{"formula": "Y₂O₃ (amorphous)", "case": "across 5 models of 105 atoms each", "xc": "PBE0-D3(BJ) on r²SCAN+rVV10 geometries", "remark": "a learned potential made the glass", "computed median gap at Γ with tail states [eV]": 5.94}
{"formula": "a-SiCN:H (39 at.% H, Si₃₆N₂₂C₂₈H₅₄)", "case": "across 5 models of 140 atoms each", "xc": "PBE0-D3(BJ) on r²SCAN+rVV10 geometries", "remark": "the glass is a bond-switching model", "computed median gap at Γ with tail states [eV]": 5.46}
{"formula": "OSG (SiCOH) with one methyl group per three Si atoms (modeled as Si₃₀C₁₀O₅₅H₃₀)", "case": "across 5 models of 125 atoms each", "xc": "PBE0-D3(BJ) on r²SCAN+rVV10 geometries", "remark": "the glass is a bond-switching model", "computed median gap at Γ with tail states [eV]": 8.00}
{"formula": "standard-density a-SiO₂ network prepared by the bond-switch technique", "case": "across 5 models of 108 atoms each", "xc": "PBE0-D3(BJ) on r²SCAN+rVV10 geometries", "remark": "the glass is a bond-switching model", "computed median gap at Γ with tail states [eV]": 8.31}
{"formula": "amorphous organosilicate dielectric (SiCOH) containing one -CH3 group per silicon atom (simulated as Si₂₂C₂₂O₃₃H₆₆)", "case": "across 5 models of 143 atoms each", "xc": "PBE0-D3(BJ) on r²SCAN+rVV10 geometries", "remark": "the glass is a bond-switching model", "computed median gap at Γ with tail states [eV]": 7.60}
{"formula": "Al₂O₃ (amorphous)", "case": "across 5 models of 110 atoms each", "xc": "rev-vdW-DF2 on r²SCAN+rVV10 geometries", "remark": "a learned potential made the glass", "computed median gap at Γ with tail states [eV]": 3.71}
{"formula": "a-BN with sp² hybridization", "case": "across 5 models of 132 atoms each", "xc": "r²SCAN on r²SCAN+rVV10 geometries", "remark": "the glass is a bond-switching model", "computed median gap at Γ with tail states [eV]": 2.49}
{"formula": "amorphous ZrSiO4", "case": "over 5 cells of 108 atoms", "xc": "r²SCAN+rVV10", "remark": "a learned potential made the glass", "computed median gap at Γ with tail states [eV]": 4.34}